Task: estimate the r2SCAN with HSE06 band edges result for germanium-site antimony (Sb$_{\mathrm{Ge}}$) in α-cristobalite GeO$_{2}$ [P4$_{1}$2$_{1}$2, #92] (at the chemical potential limit most favorable to the defect).
Answer: E$_{f}$(q = +1, E$_{F}$ = E$_{VBM}$) -1.57 eV, E$_{f}$(q = 0, E$_{F}$ = E$_{VBM}$) 2.09 eV and E$_{f}$(q = -1, E$_{F}$ = E$_{VBM}$) 5.91 eV

Q: What does DFT (r2SCAN) give for HgPdF$_{4}$ [P2$_{1}$/c, #14]?
A: The principal component of the electric field gradient at the mercury site is -21.3 ×10²¹ V/m², the Hg quadrupolar asymmetry parameter η$_{Q}$ is 0.95, the size of the Hg NMR quadrupolar coupling C$_{Q}$ is 200 MHz and the position of the highest-frequency peak in the mercury NQR spectrum is 114 MHz.

Task: estimate the r2SCAN+U result for CoPO4 [C2221].
Answer: Co root mean square displacement (1D RMSD) at 298 K 0.130 angstrom, P root mean square displacement (1D RMSD) at 298 K 0.125 angstrom and O root mean square displacement (1D RMSD) at 298 K 0.157 angstrom

Q: What does DFT (r2SCAN) give for SrHfPt$_{2}$ [P4/mmm, #123]?
A: The size of the Hf NMR quadrupolar coupling C$_{Q}$ is 1103 MHz, the position of the highest-frequency peak in the hafnium NQR spectrum is 236 MHz, the principal component of the electric field gradient at the platinum site is -14.2 ×10²¹ V/m² and the Pt quadrupolar asymmetry parameter η$_{Q}$ is 0.00.

Task: estimate the DFT (r2SCAN) result for Cu$_{2}$Al$_{2}$TeS$_{3}$ [C2, #5] (remark: signs depend on the cell's orientation).
Answer: d14 coefficient for second-harmonic generation -2.80 pm/V and d23 coefficient for second-harmonic generation 1.03 pm/V

Q: What does DFT (r2SCAN) give for Ag5AuF6 [C2/m]?
A: The principal component of the electric field gradient at the gold site is -14.0 ×10²¹ V/m², the Au quadrupolar asymmetry parameter η$_{Q}$ is 0.23, the size of the Au NMR quadrupolar coupling C$_{Q}$ is 186 MHz and the position of the highest-frequency peak in the gold NQR spectrum is 93.7 MHz.

Task: estimate the hybrid DFT (HSE06) result for aluminum-site ruthenium (Ru$_{\mathrm{Al}}$) in glassy AlN (atomic ratio Al:N = 50:50) (arithmetic mean over sites) (remark: this method failed its lab check in oxides; a learned potential made the glass).
Answer: U_eff = E(q+1) + E(q−1) − 2E(q) at q = +1 1.11 eV and U_eff = E(q+1) + E(q−1) − 2E(q) at q = 0 0.91 eV

Q: What does r2SCAN+rVV10 shifted to the HSE06 gap give for C$_{24}$H$_{24}$N$_{2}$O$_{2}$ [P-1, #2]?
A: The direct-transition absorption coefficient α(589 nm) is 6.9 per μm.

Task: estimate the r2SCAN + spin-orbit coupling result for TiFe2Zn [P4/mmm].
Answer: magnetic anisotropy energy (MAE) 0.27 meV per magnetic atom and anisotropy field 6.6 T

Q: What does DFT (r2SCAN) give for Ta$_{3}$Sb(PO$_{4}$)$_{6}$ [R3, #146] (T = 300 K)?
A: The cutoff frequency for 90% of the phonon heat transport is 176 cm^-1.

Task: estimate the DD-RSH-CAM result for Al on Ti's site in Ti2O(PO4)2 [P-1] (site 2i at 0.14 0.38 0.31) (remark: further charges may be stable).
Answer: (+1/0) defect level above the top of the valence band 2.34 eV and (+1/0) defect level below the bottom of the conduction band 5.15 eV

Task: estimate the r2SCAN with HSE06 band edges result for zinc-site aluminum (Al$_{\mathrm{Zn}}$) in BaZn$_{3}$V$_{2}$O$_{8}$(OH)$_{2}$ [R-3m, #166] (at the chemical potential limit most favorable to the defect) (remark: further charges may be stable; By its imaginary polar vibration the perfect crystal would distort at 0 K, and these numbers are for the undistorted form).
Answer: E$_{f}$(q = 0, E$_{F}$ = E$_{VBM}$) 1.02 eV

Q: What does r2SCAN with HSE06 band edges give for oxygen-site chlorine (Cl$_{\mathrm{O}}$) in BaTi$_{2}$O$_{5}$ [Pnma, #62] (4c site at fractional coordinates (0.1, 0.25, 0.92), growth optimized for forming this defect) (remark: further charges may be stable)?
A: The E$_{f}$(q = 0, E$_{F}$ = E$_{VBM}$) is 1.47 eV.

Q: What does HSE06 + spin-orbit coupling give for GaSb/In0.4375Al0.375Ga0.1875As0.4375Sb0.5625 on GaSb(001)?
A: The conduction band discontinuity ΔE$_{c}$ (positive if higher in In$_{0.4375}$Al$_{0.375}$Ga$_{0.1875}$As$_{0.4375}$Sb$_{0.5625}$) is -0.086 eV.

Q: What does HSE06 with a spin-orbit shift give for TiNBr/Bi$_{2}$Te$_{2}$S bilayer (remark: unreliable, as it has next to no gap)?
A: The theoretical band gap E$_{g}$ of Bi$_{2}$Te$_{2}$S is 0.576 eV and the theoretical band gap E$_{g}$ of TiNBr is 1.597 eV.

Task: estimate the r2SCAN + spin-orbit coupling result for TlCaMnBr5 [C2/c].
Answer: Mn orbital moment for magnetization along [1 0 0.07] 0.015 μB and orbital magnetic moment of manganese with spins along the b axis 0.013 μB

Task: estimate the r2SCAN + spin-orbit coupling result for KIrAsO$_{6}$ [P312, #149].
Answer: Ir orbital moment for magnetization along [0.11 0 1] -0.048 μB, O orbital moment for magnetization along [0.11 0 1] 0.016 μB, Ir orbital moment for magnetization along [1 0 −0.07] 0.010 μB and O orbital moment for magnetization along [1 0 −0.07] 0.009 μB

Task: estimate the DFT (r2SCAN) result for Fr$_{4}$NaHg$_{3}$F$_{12}$ [Im-3m, #229].
Answer: position of the highest-frequency peak in the mercury NQR spectrum 52.0 MHz

Task: estimate the DFT (r2SCAN) result for Gd$_{2}$Co$_{2}$Hg [Cmmm, #65].
Answer: principal component of the electric field gradient at the mercury site -27.0 ×10²¹ V/m², Hg quadrupolar asymmetry parameter η$_{Q}$ 0.09, size of the Hg NMR quadrupolar coupling C$_{Q}$ 253 MHz and position of the highest-frequency peak in the mercury NQR spectrum 127 MHz

Task: estimate the r2SCAN with HSE06 band edges result for nickel at an interstitial site (Ni$_{\mathrm{i}}$) in ferroelectric orthorhombic HfO$_{2}$ (at the chemical potential limit most favorable to the defect) (remark: further charges may be stable).
Answer: E$_{f}$(q = +1, E$_{F}$ = E$_{VBM}$) 0.21 eV

Q: What does r2SCAN + spin-orbit coupling give for V$_{4}$Fe$_{3}$Ru$_{2}$ [P-3m1, #164]?
A: The ruthenium orbital moment m$_{orb}$ for S ∥ c is 0.017 μB and the Ru orbital magnetic moment (spin quantization axis along a) is 0.019 μB.

Task: estimate the DFT (r2SCAN) result for Sr2AgF6 [P-1].
Answer: density of states effective mass for electrons 16 mₑ, 300 K effective density of conduction-band states N$_{C}$ 1.6e+21 cm⁻³, energy separation to the next conduction band of the same spin 3.90 eV, hole eff. mass 26 mₑ, DOS effective mass m*$_{DOS}$ (holes) 13 mₑ and effective density of states at the valence band edge at 300 K 1.1e+21 cm⁻³

Task: estimate the DFT (r2SCAN) result for FeCoGa$_{2}$ [P4/mmm, #123] (remark: The state that began with all its spins parallel has reversed spins on Co, and lies 1.4 meV per spin above this order in r2SCAN, which is far less than spins in those directions do in the model. So its spins don't follow the model, and none of these values can be relied on).
Answer: antiferromagnetic-to-paramagnetic transition temperature 371 K, magnetic transition temperature from mean-field theory (MFT) 480 K, paramagnetic Curie temperature θ$_{p}$ -655 K, fastest spin-wave speed 100 km s⁻¹ and slowest spin-wave velocity v$_{sw}$ 35 km s⁻¹

Task: estimate the DFT (r2SCAN) result for Na$_{2}$Ca$_{3}$BiO$_{6}$ [C2/m, #12].
Answer: E$_{hull}$ 51 meV per atom, cohesive energy E$_{c}$ 4.64 eV atom⁻¹, ρ 4.79 g/cm3 and heat of formation with spin-orbit effects included -2.290 eV atom⁻¹

Task: estimate the r2SCAN+rVV10 result for CaFeSi [Cmme].
Answer: plasma energy 1.32 eV, root-mean-square Fermi velocity 3.65 ×10⁵ m/s, figure of merit ρ$_{0λ}$ 106 ×10⁻¹⁶ Ω m², min. plasma freq. 0.38 eV, maximum Drude plasma frequency 2.07 eV and ρ$_{0λ}$ along the best axis 44.5 ×10⁻¹⁶ Ω m²

Q: What does DFT (r2SCAN) give for BaSi$_{6}$N$_{8}$ [Imm2, #44] (remark: signs depend on the cell's orientation)?
A: The electronic contribution to the Pockels coefficient r$_{13}$ is -0.16 pm/V.

Q: What does r2SCAN+rVV10 give for Ba$_{5}$ReN$_{5}$ [C2/m, #12]?
A: The E$_{hull}$ is 0.0 meV per atom, the cohesive energy E$_{c}$ is 4.87 eV atom⁻¹, the ρ is 5.54 g/cm3 and the heat of formation with spin-orbit effects included is -0.943 eV atom⁻¹.

Q: What does DFT (r2SCAN) give for ScPtCuAu [I-4m2, #119]?
A: The principal component of the electric field gradient at the platinum site is 2.69 ×10²¹ V/m² and the Pt quadrupolar asymmetry parameter η$_{Q}$ is 0.00.

Q: What does HSE06 + spin-orbit coupling give for holes in 8H-ZnS [P63mc]?
A: The Seebeck coefficient α for a doping density of 1e+18/cm³ at 900 K is 723 μV K⁻¹, the Seebeck coefficient α for a doping density of 1e+19/cm³ at 900 K is 525 μV K⁻¹ and the Seebeck coefficient α for a doping density of 1e+21/cm³ at 900 K is 153 μV K⁻¹.

Q: What does r2SCAN + spin-orbit coupling give for V$_{3}$Mn$_{3}$Si$_{2}$ [R32, #155]?
A: The manganese orbital moment m$_{orb}$ for S ∥ c is 0.016 μB and the Mn orbital magnetic moment (spin quantization axis along a) is 0.015 μB.

Q: What does r2SCAN + spin-orbit coupling give for n-type carriers in AgC$_{2}$N$_{3}$ [P3$_{1}$21, #152]?
A: The Seebeck coefficient α for a doping density of 1e+18/cm³ at 600 K is -596 μV K⁻¹, the Seebeck coefficient α for a doping density of 1e+19/cm³ at 600 K is -398 μV K⁻¹, the Seebeck coefficient α for a doping density of 1e+20/cm³ at 600 K is -206 μV K⁻¹ and the Seebeck coefficient α for a doping density of 1e+21/cm³ at 600 K is -55 μV K⁻¹.

Q: What does r2SCAN with HSE06 band edges give for Co on Sc's site in thortveitite (Sc2Si2O7) [C2/m] (in the growth that favours it most)?
A: The E$_{f}$(q = +3, E$_{F}$ = E$_{VBM}$) is -0.04 eV and the E$_{f}$(q = +1, E$_{F}$ = E$_{VBM}$) is 0.31 eV.